Calculated properties

- theta-Al2O3 (C2/m), interstitial H next to interstitial H, charge +1, spin 1/2, about C1 symmetry, nucleus: H with 1 O at 1.55 Å, part of the defect and with the most spin: PBEsol on HSE06 geometries (remark: this charge is never the stable one) isotropic ¹H hyperfine coupling a 878 MHz, axial ¹H hyperfine coupling b (A∥ = a + 2b) 7.50 MHz, net spin on the atom (in its Voronoi cell) 0.508 electrons
- cassiterite (O2Sn), hydrogen interstitial adjacent to a gallium dopant on a tin site, charge +1, spin 1/2, about C1 symmetry, nucleus: H with 1 O at 0.98 Å, part of the defect, 2.45 Å from the atom with the most spin: DFT-HSE06 isotropic ¹H hyperfine coupling a 0.23 MHz, axial ¹H hyperfine coupling b (A∥ = a + 2b) 4.86 MHz, net spin on the atom (in its Voronoi cell) 0.002 electrons
- baddeleyite-type HfO2, hydrogen interstitial adjacent to an yttrium dopant on a hafnium site, charge +1, spin 1/2, about C1 symmetry, nucleus: H with 1 O at 0.98 Å and 1 Hf at 2.35 Å, part of the defect, 2.82 Å from the atom with the most spin: r²SCAN on HSE06 geometries isotropic ¹H hyperfine coupling a -0.66 MHz, axial ¹H hyperfine coupling b (A∥ = a + 2b) 2.37 MHz, net spin on the atom (in its Voronoi cell) -0.001 electrons
- monoclinic ZrO2 (P21/c), Nb on Zr's site next to interstitial H, charge -1, spin 1/2, about C1 symmetry, nucleus: H with 1 Nb at 1.77 Å and 1 Zr at 2.25 Å, part of the defect, 1.77 Å from the atom with the most spin: r²SCAN on HSE06 geometries isotropic ¹H hyperfine coupling a -44.1 MHz, axial ¹H hyperfine coupling b (A∥ = a + 2b) 8.53 MHz, net spin on the atom (in its Voronoi cell) -0.006 electrons
- hafnon (HfO4Si), hydrogen interstitial adjacent to a silicon antisite on the hafnium site, charge 0, spin 1/2, about C1 symmetry, nucleus: H with 1 O at 0.98 Å, part of the defect, 2.31 Å from the atom with the most spin: PBEsol on HSE06 geometries (remark: this charge is never the stable one) isotropic ¹H hyperfine coupling a -4.29 MHz, axial ¹H hyperfine coupling b (A∥ = a + 2b) 11.7 MHz, net spin on the atom (in its Voronoi cell) 0.095 electrons
- h-BN, hydrogen interstitial adjacent to a magnesium dopant on a boron site, at the measured lattice, charge +1, spin 1/2, about C1 symmetry, nucleus: H with 1 N at 1.02 Å and 1 Mg at 2.12 Å, part of the defect, 2.28 Å from the atom with the most spin: PBEsol on HSE06 geometries isotropic ¹H hyperfine coupling a 0.64 MHz, axial ¹H hyperfine coupling b (A∥ = a + 2b) 3.32 MHz, net spin on the atom (in its Voronoi cell) 0.012 electrons
- AsGa, hydrogen interstitial adjacent to a gallium antisite on the arsenic site, charge 0, spin 1/2, about Cs symmetry, nucleus: H with 2 Ga at 1.66 to 1.69 Å, part of the defect, 1.69 Å from the atom with the most spin: r²SCAN on HSE06 geometries isotropic ¹H hyperfine coupling a -6.57 MHz, axial ¹H hyperfine coupling b (A∥ = a + 2b) 3.55 MHz, net spin on the atom (in its Voronoi cell) 0.042 electrons